{"compound": "SrCaCu", "space_group": "P6_3mc", "method": "DFT (PBE)", "crystal density [g/cm3]": 2.99, "E_compound − E_competing phases [meV per atom]": 175, "cohesive energy (E_coh) [eV per atom]": 2.28, "electronic density of states at the Fermi level N(EF) [per eV per atom]": 1.00}
{"compound": "Rb7Ca2Y7Se16", "space_group": "R3m", "method": "r²SCAN+rVV10", "crystal density [g/cm3]": 4.46, "E_compound − E_competing phases [meV per atom]": 30, "cohesive energy (E_coh) [eV per atom]": 4.67}
{"compound": "Hf5Pt3C", "space_group": "P6_3/mcm", "method": "r2SCAN meta-GGA", "crystal density [g/cm3]": 15.94, "cohesive energy (E_coh) [eV per atom]": 7.30, "electronic density of states at the Fermi level N(EF) [per eV per atom]": 0.684}
{"compound": "MnBO3", "space_group": "Pnma", "method": "DFT (PBE)", "crystal density [g/cm3]": 3.99, "E_compound − E_competing phases [meV per atom]": 67, "cohesive energy (E_coh) [eV per atom]": 5.84, "electronic density of states at the Fermi level N(EF) [per eV per atom]": 0.22}
{"compound": "Heusler Co2ZrSn", "space_group": "Fm-3m", "method": "r2SCAN meta-GGA", "crystal density [g/cm3]": 8.87, "E_compound − E_competing phases [meV per atom]": -40, "cohesive energy (E_coh) [eV per atom]": 5.00, "electronic density of states at the Fermi level N(EF) [per eV per atom]": 0.19, "experiment": "density 8.99 g/cm³ (AlCu2Mn type, X-ray density)"}
{"compound": "rubidium tetrachloroferrate(III)", "space_group": "Pnma", "method": "r²SCAN+U+rVV10", "crystal density [g/cm3]": 2.63}
{"compound": "YRh2Ge2", "space_group": "I4/mmm", "method": "r2SCAN meta-GGA", "crystal density [g/cm3]": 8.40, "E_compound − E_competing phases [meV per atom]": -41, "cohesive energy (E_coh) [eV per atom]": 5.51, "electronic density of states at the Fermi level N(EF) [per eV per atom]": 0.48}
{"compound": "yttrium orthoborate", "space_group": "Pnma", "method": "r2SCAN meta-GGA", "crystal density [g/cm3]": 4.59, "E_compound − E_competing phases [meV per atom]": 60, "cohesive energy (E_coh) [eV per atom]": 7.08}
{"compound": "NbBe5", "space_group": "P6/mmm", "method": "r2SCAN meta-GGA", "crystal density [g/cm3]": 4.01, "cohesive energy (E_coh) [eV per atom]": 4.45, "electronic density of states at the Fermi level N(EF) [per eV per atom]": 0.33}
{"compound": "CuMnO2", "space_group": "C2/c", "method": "r²SCAN+U", "crystal density [g/cm3]": 5.48, "experiment": "CuMnO2 (crednerite, C2/m): density 5.46 g/cm³ (calculated from X-ray cell)"}
{"compound": "CsHgInF6", "space_group": "Pmmm", "method": "r2SCAN meta-GGA", "crystal density [g/cm3]": 4.86, "E_compound − E_competing phases [meV per atom]": 55, "cohesive energy (E_coh) [eV per atom]": 3.43}
{"compound": "HgUO4", "space_group": "Cmmm", "method": "r2SCAN meta-GGA", "crystal density [g/cm3]": 8.96, "E_compound − E_competing phases [meV per atom]": -13, "cohesive energy (E_coh) [eV per atom]": 5.18}
{"compound": "Cs2Cu2F9", "space_group": "P4/mmm", "method": "r2SCAN meta-GGA", "crystal density [g/cm3]": 3.56, "E_compound − E_competing phases [meV per atom]": 63, "cohesive energy (E_coh) [eV per atom]": 3.29}
{"compound": "HSi2O3Cl", "space_group": "R3", "method": "optB86b-vdW", "crystal density [g/cm3]": 1.94, "E_compound − E_competing phases [meV per atom]": 34}
{"compound": "CuFe2TaO6", "space_group": "R3", "method": "r2SCAN meta-GGA", "crystal density [g/cm3]": 7.00, "cohesive energy (E_coh) [eV per atom]": 5.74}
{"compound": "scandium orthoniobate", "space_group": "I4_1/a", "system": "spin-unpolarized", "method": "r2SCAN meta-GGA", "crystal density [g/cm3]": 5.11, "cohesive energy (E_coh) [eV per atom]": 6.97}